{"compound": "WFeGe", "space_group": "F-43m", "method": "r²SCAN", "K/G": 1.97, "longitudinal speed of sound [km s⁻¹]": 5.76, "v_t [km s⁻¹]": 3.16, "mean sound velocity v_m [km s⁻¹]": 3.53, "Debye temperature (Θ_D) [K]": 430, "glass limit of κ_lat [W/m·K]": 1.1}
{"compound": "Li2In2SiSe6", "space_group": "Cc", "method": "r2SCAN+rVV10", "K/G": 1.69, "longitudinal speed of sound [km s⁻¹]": 3.37, "v_t [km s⁻¹]": 1.94, "mean sound velocity v_m [km s⁻¹]": 2.15, "Debye temperature (Θ_D) [K]": 219, "glass limit of κ_lat [W/m·K]": 0.47}
{"compound": "ZrNi2Cu", "space_group": "Pmmn", "method": "r²SCAN", "remark": "metallic, and in good metals electrons carry most of the heat", "K/G": 3.12, "longitudinal speed of sound [km s⁻¹]": 5.36, "v_t [km s⁻¹]": 2.54, "mean sound velocity v_m [km s⁻¹]": 2.86, "Debye temperature (Θ_D) [K]": 359, "glass limit of κ_lat [W/m·K]": 1.0}
{"compound": "Er2RuIn", "space_group": "P4/mmm", "method": "r²SCAN", "remark": "metallic, and in good metals electrons carry most of the heat", "K/G": 1.99, "longitudinal speed of sound [km s⁻¹]": 3.75, "v_t [km s⁻¹]": 2.06, "mean sound velocity v_m [km s⁻¹]": 2.30, "Debye temperature (Θ_D) [K]": 243, "glass limit of κ_lat [W/m·K]": 0.55}
{"compound": "Sc2AuGa2", "space_group": "P4/mbm", "method": "r²SCAN", "remark": "metallic, and in good metals electrons carry most of the heat", "K/G": 1.60, "longitudinal speed of sound [km s⁻¹]": 4.96, "v_t [km s⁻¹]": 2.89, "mean sound velocity v_m [km s⁻¹]": 3.21, "Debye temperature (Θ_D) [K]": 361, "glass limit of κ_lat [W/m·K]": 0.85}
{"compound": "La2Ir2Ga", "space_group": "Immm", "method": "r²SCAN", "remark": "metallic, and in good metals electrons carry most of the heat", "K/G": 4.11, "longitudinal speed of sound [km s⁻¹]": 3.61, "v_t [km s⁻¹]": 1.55, "mean sound velocity v_m [km s⁻¹]": 1.75, "Debye temperature (Θ_D) [K]": 185, "glass limit of κ_lat [W/m·K]": 0.47}
{"compound": "Y2TiTaSi2", "space_group": "P-4m2", "method": "r²SCAN", "remark": "metallic, and in good metals electrons carry most of the heat", "K/G": 1.72, "longitudinal speed of sound [km s⁻¹]": 5.39, "v_t [km s⁻¹]": 3.09, "mean sound velocity v_m [km s⁻¹]": 3.43, "Debye temperature (Θ_D) [K]": 373, "glass limit of κ_lat [W/m·K]": 0.86}
{"compound": "BaBi2F12", "space_group": "P1", "method": "r2SCAN+rVV10", "K/G": 2.94, "longitudinal speed of sound [km s⁻¹]": 2.39, "v_t [km s⁻¹]": 1.16, "mean sound velocity v_m [km s⁻¹]": 1.30, "Debye temperature (Θ_D) [K]": 156, "glass limit of κ_lat [W/m·K]": 0.42}